DFT results

At the LAK on r2SCAN geometries level, an O atom (bonded to 3 In and 1 Ga; 3.85 Å from the defect) at an O vacancy (charge 0; the missing O was bonded to 2 In and 1 Ga; nearest metals Ga at 1.4 Å, In at 2.1 Å, In at 2.5 Å, Ga at 2.9 Å and Ga at 3.3 Å) in a-InGaO (In:Ga = 1:2) (remark: such values missed their lab check; a learned potential made the glass) shows a ¹⁷O C_Q of 1.46 MHz.

According to LAK on r2SCAN geometries, an O atom (bonded to 1 In and 3 Zn at 1.99 to 2.16 Å) in amorphous oxide with a metal composition of In:Ga:Zn = 2:1:3 (pristine, quenched model 6) (remark: such values missed their lab check; a learned potential made the glass) has a ¹⁷O C_Q of 2.71 MHz.

At the HSE06 on r2SCAN geometries level, an O atom (bonded to 2 Ga and 1 Zn; 3.07 Å from the defect) at an O vacancy (charge 0; the missing O was bonded to 2 Ga and 1 Zn; nearest metals Ga at 1.5 Å, Ga at 1.6 Å, Zn at 2.4 Å, Zn at 3.1 Å and Ga at 3.2 Å) in a-GaZnO (Ga:Zn = 2:1) (remark: such values missed their lab check; a learned potential made the glass) shows a ¹⁷O C_Q of 6.21 MHz.

According to r2SCAN with semicore states, an O atom (bonded to 3 Ga at 1.82 to 1.92 Å) (the higher in coupling of 2 such) in a-InGaO (In:Ga = 1:5) (pristine, quenched model 8) (remark: such values missed their lab check; a learned potential made the glass) has a ¹⁷O C_Q of 5.35 MHz.

According to DFT-r2SCAN, an O atom (bonded to 4 In; 2.78 Å from the defect) at an O vacancy holding one H (charge +1; as H on metal; the missing O was bonded to 4 In; nearest metals In at 2.2 Å, In at 2.3 Å, In at 2.3 Å, In at 2.6 Å and In at 3.9 Å) in a-In2O3 (remark: such values missed their lab check; a learned potential made the glass; the sign means little, as η is near 1) has a ¹⁷O C_Q of 1.87 MHz and an asymmetry parameter η of the electric field gradient tensor of 0.92.

According to DFT-r2SCAN, an O atom (bonded to 2 In and 2 Ga; 3.02 Å from the defect) at an O vacancy with one H 4.0 Å away (charge -1; as H on metal; the missing O was bonded to 2 In and 2 Zn; the metals nearest to the vacant site are Ga at 1.6 Å, In at 1.6 Å, Zn at 2.1 Å, Ga at 3.2 Å and Zn at 3.4 Å) in amorphous In-Ga-Zn oxide (In:Ga:Zn = 3:1:1) (remark: such values missed their lab check; a learned potential made the glass; it may ionize in a larger cell; metals trap two of the electrons, and in HSE06 such forms are almost never as stable as charge +1) has a ¹⁷O C_Q of 3.55 MHz and an asymmetry parameter η of the electric field gradient tensor of 0.79.

According to HSE06 on r2SCAN geometries, an O atom (of a hydroxyl; neighbours Ga at 1.96 Å (which has 5 O), In at 2.21 Å (5 O), In at 2.46 Å (6 O); H at 0.974 Å; 0.97 Å from the defect) at an O vacancy holding two H (charge +2; as one H on metal and a hydroxyl; the missing O was bonded to 2 In and 2 Ga; nearest metals Ga at 1.7 Å, In at 2.3 Å, In at 2.4 Å, Ga at 2.6 Å and In at 3.5 Å) in amorphous oxide with a metal composition of In:Ga:Zn = 3:2:1 (remark: such values missed their lab check; a learned potential made the glass; the sign means little, as η is near 1) has a ¹⁷O C_Q of -5.94 MHz and an asymmetry parameter η of the electric field gradient tensor of 0.91.

According to HSE06 on r2SCAN geometries, an O atom (bonded to 1 Ga and 3 Zn; 3.17 Å from the defect) at an O vacancy (charge +2; the missing O was bonded to 1 Ga and 3 Zn; nearest metals Zn at 2.1 Å, Zn at 2.3 Å, Ga at 2.9 Å, Zn at 2.9 Å and Zn at 3.4 Å) in amorphous oxide with a metal composition of In:Ga:Zn = 1:1:2 (remark: such values missed their lab check; a learned potential made the glass) has a ¹⁷O C_Q of 3.95 MHz.

At the LAK on r2SCAN geometries level, an O atom (bonded to 1 In and 2 Ga; 3.85 Å from the defect) at an O vacancy (charge +2; the missing O was bonded to 2 Ga and 1 Zn; nearest metals Ga at 2.3 Å, Zn at 2.4 Å, Ga at 2.6 Å, Ga at 3.5 Å and Ga at 3.6 Å) in amorphous oxide with a metal composition of In:Ga:Zn = 1:4:1 (remark: such values missed their lab check; a learned potential made the glass) shows a ¹⁷O C_Q of 5.69 MHz.

At the LAK on r2SCAN geometries level, an O atom (bonded to 2 Ga and 1 Zn; 3.83 Å from the defect) at an O vacancy (charge 0; the missing O was bonded to 3 Ga; nearest metals Ga at 1.5 Å, Ga at 1.5 Å, Ga at 2.0 Å, Ga at 3.2 Å and Zn at 3.3 Å) in a-GaZnO (Ga:Zn = 5:1) (remark: such values missed their lab check; a learned potential made the glass; the sign means little, as η is near 1) shows a ¹⁷O C_Q of -5.27 MHz.

According to HSE06 on r2SCAN geometries, an O atom (bonded to 2 Ga and 1 Zn; 2.97 Å from the defect) at interstitial H (charge -1; as H on metal; nearest metals In at 1.7 Å, Ga at 1.8 Å, Ga at 2.5 Å, Zn at 3.1 Å and Ga at 3.4 Å) in amorphous In-Ga-Zn oxide (In:Ga:Zn = 1:2:1) (remark: such values missed their lab check; a learned potential made the glass; usually not the lowest form at this charge; includes a lasting rearrangement of the glass) has a ¹⁷O C_Q of 6.71 MHz.

At the DFT-r2SCAN level, an O atom (bonded to 3 Zn; to 4 Zn without the defect; 2.73 Å from the defect) at interstitial H (charge -1; as H on metal; nearest metals Zn at 1.7 Å, In at 2.0 Å, Zn at 2.7 Å, In at 2.8 Å and Zn at 2.9 Å) in a-InZnO (In:Zn = 1:2) (remark: such values missed their lab check; a learned potential made the glass; usually not the lowest form at this charge; includes a lasting rearrangement of the glass) shows a ¹⁷O C_Q of 4.94 MHz and an asymmetry parameter η of the electric field gradient tensor of 0.54.

At the LAK on r2SCAN geometries level, an O atom (bonded to 1 In and 1 Ga at 1.81 to 2.08 Å) in amorphous oxide with a metal composition of In:Ga:Zn = 2:1:1 (pristine, quenched model 8) (remark: such values missed their lab check; a learned potential made the glass; the sign means little, as η is near 1) shows a ¹⁷O C_Q of -3.87 MHz.

At the DFT-r2SCAN level, an O atom (bonded to 2 Ga and 1 Zn; 3.77 Å from the defect) at an O vacancy holding two H (charge +2; as one H on metal and a hydroxyl; the missing O was bonded to 2 Ga and 1 Zn; nearest metals Ga at 1.5 Å, Zn at 2.4 Å, Ga at 2.5 Å, Zn at 3.1 Å and Zn at 3.3 Å) in a-GaZnO (Ga:Zn = 1:1) (remark: such values missed their lab check; a learned potential made the glass) shows a ¹⁷O C_Q of 4.83 MHz and an asymmetry parameter η of the electric field gradient tensor of 0.58.

According to HSE06 on r2SCAN geometries, an O atom (bonded to 1 Ga and 2 Zn; to 1 Ga and 3 Zn without the defect; 2.61 Å from the defect) at an O vacancy holding one H (charge +1; as H on metal; the missing O was bonded to 1 Ga and 3 Zn; nearest metals Zn at 1.8 Å, Zn at 1.8 Å, Zn at 2.7 Å, Zn at 2.9 Å and Ga at 2.9 Å) in amorphous oxide with a metal composition of In:Ga:Zn = 1:3:6 (remark: such values missed their lab check; a learned potential made the glass; includes a lasting rearrangement of the glass) has a ¹⁷O C_Q of 4.84 MHz.

According to LAK on r2SCAN geometries, an O atom (bonded to 3 Ga at 1.86 to 1.92 Å) (the higher in coupling of 2 such) in a-Ga2O3 (pristine, quenched model 6) (remark: such values missed their lab check; a learned potential made the glass) has a ¹⁷O C_Q of 5.66 MHz.

At the DFT-r2SCAN level, an O atom (bonded to 1 In, 1 Ga and 1 Zn; 3.31 Å from the defect) at an O vacancy holding one H (charge -1; as H on metal; the missing O was bonded to 1 In, 1 Ga and 1 Zn; nearest metals Zn at 1.7 Å, In at 1.9 Å, Ga at 2.3 Å, Ga at 2.6 Å and Ga at 3.1 Å) in amorphous InGaZnO4 (remark: such values missed their lab check; a learned potential made the glass; it may ionize in a larger cell; metals trap two of the electrons, and in HSE06 such forms are almost never as stable as charge +1) shows a ¹⁷O C_Q of 4.61 MHz and an asymmetry parameter η of the electric field gradient tensor of 0.86.

According to HSE06 on r2SCAN geometries, an O atom (bonded to 4 Zn; 3.93 Å from the defect) at interstitial H (charge -1; as a hydroxyl; nearest metals Zn at 2.3 Å, Zn at 2.4 Å, Zn at 2.5 Å, Ga at 2.5 Å and Zn at 2.7 Å) in a-GaZnO (Ga:Zn = 1:5) (remark: such values missed their lab check; a learned potential made the glass; metals trap two of the electrons, and in HSE06 such forms are almost never as stable as charge +1; includes a lasting rearrangement of the glass) has a ¹⁷O C_Q of -1.84 MHz.

According to HSE06 on r2SCAN geometries, an O atom (bonded to 1 In, 1 Ga and 1 Zn; 2.85 Å from the defect) at an O vacancy holding one H (charge +1; as H on metal; the missing O was bonded to 2 In and 1 Ga; nearest metals In at 1.9 Å, In at 2.1 Å, Ga at 2.8 Å, Zn at 3.3 Å and Ga at 3.4 Å) in amorphous oxide with a metal composition of In:Ga:Zn = 1:3:2 (remark: such values missed their lab check; a learned potential made the glass) has a ¹⁷O C_Q of 5.35 MHz.

According to HSE06 on r2SCAN geometries, an O atom (neighbours Ga at 1.81 Å (which has 4 O), Zn at 1.91 Å (4 O), In at 2.24 Å (5 O); 3.52 Å from the defect) at an O vacancy holding one H (charge -1; as H on metal; the missing O was bonded to 2 In and 2 Zn; nearest metals In at 1.7 Å, In at 2.1 Å, Zn at 2.3 Å, Zn at 2.3 Å and In at 3.2 Å) in amorphous In-Ga-Zn oxide (In:Ga:Zn = 4:2:3) (remark: such values missed their lab check; a learned potential made the glass; metals trap two of the electrons, and in HSE06 such forms are almost never as stable as charge +1) has a ¹⁷O C_Q of 5.43 MHz and an asymmetry parameter η of the electric field gradient tensor of 0.08.

At the r2SCAN with semicore states level, an O atom (bonded to 1 In, 1 Ga and 2 Zn at 1.83 to 2.32 Å) in amorphous In-Ga-Zn oxide (In:Ga:Zn = 2:1:2) (defect-free, quenched sample 7) (remark: such values missed their lab check; a learned potential made the glass) shows a ¹⁷O C_Q of -3.84 MHz.

According to LAK on r2SCAN geometries, an O atom (bonded to 1 In and 3 Zn at 1.91 to 2.22 Å) in a-InZnO (In:Zn = 1:3) (pristine, quenched model 6) (remark: such values missed their lab check; a learned potential made the glass) has a ¹⁷O C_Q of -2.51 MHz.

According to HSE06 on r2SCAN geometries, an O atom (neighbours Zn at 1.90 Å (which has 4 O), In at 2.14 Å (5 O), In at 2.17 Å (6 O), In at 2.48 Å (7 O); 3.91 Å from the defect) at an O vacancy holding one H (charge -1; as H on metal; the missing O was bonded to 3 In; nearest metals In at 1.9 Å, In at 2.0 Å, In at 3.4 Å, In at 3.5 Å and Zn at 3.5 Å) in a-InZnO (In:Zn = 5:1) (remark: such values missed their lab check; a learned potential made the glass; it may ionize in a larger cell; metals trap two of the electrons, and in HSE06 such forms are almost never as stable as charge +1) has a ¹⁷O C_Q of 2.79 MHz and an asymmetry parameter η of the electric field gradient tensor of 0.29.

According to DFT-r2SCAN, an O atom (bonded to 1 In and 2 Ga; to 1 In, 1 Ga and 1 Zn without the defect; 2.62 Å from the defect) at interstitial H (charge -1; as H on metal; nearest metals Zn at 1.6 Å, Ga at 1.7 Å, Ga at 3.2 Å, Ga at 3.5 Å and Zn at 3.6 Å) in amorphous In-Ga-Zn oxide (In:Ga:Zn = 2:3:1) (remark: such values missed their lab check; a learned potential made the glass; usually not the lowest form at this charge) has a ¹⁷O C_Q of 4.75 MHz and an asymmetry parameter η of the electric field gradient tensor of 0.47.

According to r2SCAN with semicore states, an O atom (bonded to 1 Ga and 2 Zn at 1.85 to 1.94 Å) in a-GaZnO (Ga:Zn = 1:2) (pristine, quenched model 7) (remark: such values missed their lab check; a learned potential made the glass) has a ¹⁷O C_Q of 5.27 MHz.

According to LAK on r2SCAN geometries, an O atom (bonded to 3 In; 2.70 Å from the defect) at an O vacancy holding two H (charge 0; as two H on metals; the missing O was bonded to 3 In; nearest metals In at 2.1 Å, In at 2.2 Å, In at 2.2 Å, In at 3.0 Å and In at 3.4 Å) in amorphous oxide with a metal composition of In:Ga:Zn = 4:1:1 (remark: such values missed their lab check; a learned potential made the glass) has a ¹⁷O C_Q of 3.83 MHz.

According to LAK on r2SCAN geometries, an O atom (bonded to 3 In and 1 Ga; 3.54 Å from the defect) at interstitial H (charge +1; as a hydroxyl; nearest metals In at 2.4 Å, In at 2.6 Å, In at 2.6 Å, In at 2.8 Å and In at 2.9 Å) in amorphous In-Ga oxide (In:Ga = 3:1) (remark: such values missed their lab check; a learned potential made the glass) has a ¹⁷O C_Q of -0.97 MHz.

At the LAK on r2SCAN geometries level, an O atom (bonded to 4 Zn; 3.91 Å from the defect) at interstitial H (charge -1; as a hydroxyl; nearest metals Ga at 2.5 Å, Zn at 2.6 Å, Zn at 2.6 Å, Zn at 2.9 Å and Ga at 2.9 Å) in amorphous oxide with a metal composition of In:Ga:Zn = 1:1:4 (remark: such values missed their lab check; a learned potential made the glass; it may ionize in a larger cell; metals trap two of the electrons, and in HSE06 such forms are almost never as stable as charge +1) shows a ¹⁷O C_Q of -2.52 MHz.

At the HSE06 on r2SCAN geometries level, an O atom (bonded to 4 In; 3.75 Å from the defect) at two interstitial H from a split H2 (charge 0; as one H on metal and a hydroxyl; the metals nearest to either H are In at 1.7 Å, Ga at 2.5 Å, In at 2.7 Å, In at 2.8 Å and In at 3.0 Å) in a-InGaO (In:Ga = 2:1) (remark: such values missed their lab check; a learned potential made the glass) shows a ¹⁷O C_Q of -2.98 MHz.

At the r2SCAN with semicore states level, an O atom (bonded to 1 In and 2 Ga at 1.88 to 2.17 Å) in amorphous In-Ga oxide (In:Ga = 1:1) (defect-free, quenched sample 6) (remark: such values missed their lab check; a learned potential made the glass) shows a ¹⁷O C_Q of 3.08 MHz.

According to DFT-r2SCAN, an O atom (bonded to 2 In and 2 Zn; 2.87 Å from the defect) at interstitial H (charge -1; as H on metal; nearest metals In at 1.9 Å, In at 2.0 Å, Zn at 2.5 Å, Zn at 2.8 Å and In at 3.0 Å) in amorphous In-Zn oxide (In:Zn = 2:1) (remark: such values missed their lab check; a learned potential made the glass; usually not the lowest form at this charge) has a ¹⁷O C_Q of -1.68 MHz and an asymmetry parameter η of the electric field gradient tensor of 0.46.